Simulation summary

At the r2SCAN meta-GGA level, Fe₄ErSi₂ [Pnnm] (NSP calculation) shows a ρ_calc of 8.30 g/cm³ and an electronic DOS g(EF) of 1.443 per eV per atom.
According to rev-vdW-DF2, (CH₃F)₂(Cl₂) [C2/m] has a ρ_calc of 1.44 g/cm³ and an energy relative to competing phases of 270 meV atom⁻¹.
According to r²SCAN+rVV10, scandium(III) selenite [R3m] has a ρ_calc of 3.62 g/cm³, an energy relative to competing phases of 121 meV atom⁻¹ and an E_coh of 4.87 eV atom⁻¹.
At the r²SCAN+rVV10 level, CdCu₃SbS₅ [P6₃/mmc] shows a ρ_calc of 4.86 g/cm³, an energy relative to competing phases of 214 meV atom⁻¹, an E_coh of 3.40 eV atom⁻¹ and an electronic DOS g(EF) of 0.44 per eV per atom.
At the r²SCAN+rVV10 level, Au₅CuSe₃ [P1] shows a ρ_calc of 11.38 g/cm³, an energy relative to competing phases of 27 meV atom⁻¹, an E_coh of 3.53 eV atom⁻¹ and an electronic DOS g(EF) of 0.30 per eV per atom.
According to r²SCAN+rVV10, ZnGa2SiS6 [Pna21] has a ρ_calc of 3.36 g/cm³ and an energy relative to competing phases of 28 meV atom⁻¹.
According to r²SCAN+rVV10, Ag₂Cu₂O₅Se [P1̄] has a ρ_calc of 6.41 g/cm³, an energy relative to competing phases of 40 meV atom⁻¹ and an E_coh of 3.79 eV atom⁻¹.
According to r2SCAN meta-GGA, MgCdSi [F-43m] has a ρ_calc of 4.29 g/cm³, an energy relative to competing phases of 73 meV atom⁻¹, an E_coh of 2.51 eV atom⁻¹ and an electronic DOS g(EF) of 0.07 per eV per atom.
According to DFT (PBEsol), CoZr₃ [Cmcm] has a ρ_calc of 7.26 g/cm³, an energy relative to competing phases of -7 meV atom⁻¹ and an electronic DOS g(EF) of 1.18 per eV per atom. In the lab, CoZr3 (Cmcm) shows a density of 7.07 g/cm³ (PuBr3 (BRe3) type).
According to r2SCAN meta-GGA, VCa₅P₄ [Pmc2₁] has a ρ_calc of 2.70 g/cm³, an energy relative to competing phases of 54 meV atom⁻¹, an E_coh of 4.08 eV atom⁻¹ and an electronic DOS g(EF) of 0.12 per eV per atom.
At the r2SCAN meta-GGA level, dimolybdenum pentoxide [Cmmm] shows a ρ_calc of 4.94 g/cm³, an E_coh of 5.71 eV atom⁻¹ and an electronic DOS g(EF) of 0.166 per eV per atom.
At the r²SCAN+U+rVV10 level, delafossite copper scandium oxide [R3̄m] shows a ρ_calc of 4.61 g/cm³.